At the rev-vdW-DF2 level, bond scission in MoO(NH$_3$)Cl$_2$* to give MoOCl$_2$* and NH$_3$* on a β-Mo$_2$N(001) slab terminated by Mo and N atoms shows a Mo–N distance in the transition state, breaking bond of 2.50 Å, a modulus of the imaginary harmonic frequency of the transition structure on a rigid slab of 139 cm^-1, a net adsorbate charge at the transition state from Bader analysis of -0.95 e and an E$_{ZPE}$(TS) − E$_{ZPE}$(IS) of -0.04 eV.